{"compound": "β-Si₃N₄(0001) (NH₂: 6.0 nm⁻², NH: 6.0 nm⁻²)", "system": "band of the torsion of NH2 bonded to Hf (mixed with the wag of NH2 bonded to Hf; one mode per cell) at the reacting site before the step N-HfCl(NH2)2* + NH3 → N-Hf(NH2)3* + HCl (earlier: HfCl4 binds at N-H and loses Cl as HCl, then NH3 replaces the grafted group's Cl with NH2, releasing HCl (twice)), supercell cross-section 1.5 nm²", "method": "PBEsol", "remark": "such values missed their lab check in r2SCAN+rVV10; less sure, as it couples to atoms that were held", "wave number (harmonic) [cm^-1]": 467}
{"compound": "adsorbed Ta(CH₃OH)(CH₃O)₄N species on the N-terminated (101̄1) facet of ε-phase TaN", "method": "r²SCAN+rVV10//rev-vdW-DF2", "remark": "the same calculation in rev-vdW-DF2 missed its lab check; some starts fell apart, so it may be short-lived", "E_f [Ta(s)/CH₄(g)/H₂O(g)/NH₃(g)/H₂(g) references] [eV]": -2.88}
{"compound": "additional tin atom in an amorphous SiBCN matrix containing 8% hydrogen", "system": "EF at midgap", "method": "DD-PBE0 on r²SCAN geometries", "remark": "not checked against measurements; the glass is a bond-switching model; no lower charge was tried; the guest binds to a flaw of the glass in some cells", "minimum-energy charge state q [e]": 0.00}
{"compound": "Cl substituting for Ni at the coincidence interface of Si-terminated NiSi2(111) with N-terminated TiN(111)", "system": "one solute atom per 0.88 nm², matched at 7:12 surface cells, rotated by 10.9°, TiN strained by -2.8% and -2.8%", "method": "r²SCAN", "remark": "not checked against measurements; an idealized interface, with no sites tried inside the TiN; the fracture surfaces are metastable; the conductor would break within itself first", "free-surface segregation energy from a substitutional site in bulk NiSi₂ (negative if bound), solute on the NiSi₂ fracture surface [eV]": -6.60}
{"compound": "TiO₂-terminated tetragonal SrTiO₃ (001), originally clean, after adsorbing 5.0 HBr per square nanometre", "system": "removal of one surface atom as TiBr4(g), 1.21 nm^2 surface supercell", "method": "HSE06//r²SCAN+rVV10", "remark": "not checked against measurements; a rebuilt layer, which a real surface needn't reach; an upper bound", "E_rem, lowest value among the sites found, any ligands sourced from the surface [eV]": 4.21}
{"compound": "a free-standing (101) film of 8 cation layers cut from polar orthorhombic (Pca21) Hf0.5Zr0.5O2", "system": "polar axis c, Hf and Zr in alternate planes, with 1 × (O added as a peroxide) on each face per 37 Å² cell", "method": "r²SCAN+rVV10", "remark": "not checked against measurements; it may have no barrier to the lower form; only metastable", "ECN of cation layer 7 from the P+ surface": 6.0, "ECN of cation layer 8 from the P+ surface": 5.8}
{"compound": "a-InGaZnO (In:Ga:Zn = 1:3:6)", "system": "O atom (bonded to 1 Ga and 2 Zn; 3.30 Å from the defect) at an O vacancy (charge 0; the missing O was bonded to 1 Ga and 3 Zn; nearest metals Zn at 1.5 Å, Ga at 1.6 Å, Zn at 2.0 Å, Zn at 2.7 Å and Zn at 3.5 Å)", "method": "HSE06 on r²SCAN geometries", "remark": "such values missed their lab check; a learned potential made the glass", "¹⁷O quadrupole coupling constant (C_Q) [MHz]": 4.31}
{"compound": "SiH₂Cl₂/CoSi₂(111) (Si termination, PF₃ precoverage 1.8 nm⁻²)", "system": "cell cross-section 1.12 nm^2", "method": "rev-vdW-DF2", "Cl-Si bond length of the adsorbed species [angstrom]": 2.06, "longest silicon-hydrogen bond length in the adsorbate [angstrom]": 1.49}
{"compound": "CaMgSi₂O₆ in the amorphous state", "system": "reaction Ca-O + NH3 → Ca-NH2 + H-O of one molecule with one Ca-O bond, one typical bond of length 2.36 Å, attacked Ca linked to 6 O, leaving O linked to 1 Si, 1 Mg and 1 Ca making 104° and 129° with the bond", "method": "r²SCAN on r²SCAN+rVV10 geometries", "remark": "the same calculation in r2SCAN+rVV10 missed its lab check on reaction energies; a learned potential made the glass; other bonds change too; the search is unsure in glasses with a metal; the attacked bond doesn't fully break", "ΔrE relative to the infinitely separated molecule and glass, negative if exoergic [eV]": 2.02}
{"compound": "hydrogen-terminated Si(001)-2×1 surface", "system": "reaction Ga(CH3)3(g) + H* → Ga(CH3)2* + CH4(g) (exchange with a surface group; the two bonds swap partners) at a surface Ge atom next to Ge, slab area 2.36 nm² per cell", "method": "transition-state theory on rev-vdW-DF2//r²SCAN+rVV10", "remark": "not checked against measurements", "log10(r/s⁻¹) per free site from the gas at 1 Torr and 400 °C": -2.1, "log10(r/s⁻¹) per free site from the gas at 1 Torr and 600 °C": -1.3, "log10(r/s⁻¹) per free site from the gas at 1 Torr and 800 °C": -0.7, "log10(r/s⁻¹) per free site from the gas at 1 Torr and 1000 °C": -0.3, "log10(kf/s⁻¹) at 400 °C starting from the adsorbed pre-reaction complex": 5.9, "log10(kf/s⁻¹) at 600 °C starting from the adsorbed pre-reaction complex": 7.2}
{"compound": "adsorbed SiH₃ on a bare monoclinic HfO₂ (1̄11) surface", "system": "non-dissociative adsorption, θ = 0.76 nm⁻²", "method": "ωB97M-V//r²SCAN+rVV10", "remark": "not checked against measurements", "energy of adsorption, negative when adsorption is favorable [eV]": -1.60}
{"compound": "zinc-blende GaP", "space_group": "F-43m", "system": "Mg on Ga's site next to a vacancy of P, charge -3, spin 1/2, about Cs symmetry, nucleus: P with 4 Ga at 2.33 to 2.43 Å, 2.43 Å from the atom with the most spin, mean of 2 alike", "method": "DD-PBE0 on HSE06 geometries", "remark": "the isotropic part lacks core polarization", "³¹P Fermi contact hyperfine constant [MHz]": 64.1, "³¹P dipolar HFC A_dip (A∥ = A_iso + 2A_dip) [MHz]": 7.53}